Crystal  Space group  System  Functional  Result
LaTa4O12  #229  substitutional Nb on the Ta site, 1-in-8 replacement  r2SCAN+SOC  substitution energy 0.80 eV
Mo5RuAgAl  #25  substitutional Cd on the Al site, 1-in-4 replacement  PET-MAD-S 1.6 (machine-learned potential)  substitution energy 2.57 eV
SrAu2Ga  #194  substitutional Ag on the Au site, 1-in-16 replacement  r2SCAN+SOC  density of states within about 0.4 eV of the Fermi level 0.424 states/eV per atom
Co2Cu2Al3  #107  neutral Cu-on-Al antisite defect (next to 5 Al, 5 Co and 4 Cu), 35-atom supercell  DFT (r2SCAN)  density of states within about 0.4 eV of the Fermi level 0.531 states/eV per atom; spin polarisation near the Fermi level -19.34 %; net spin moment of the cell 5.181 μB; largest spin moment on one atom 1.015 μB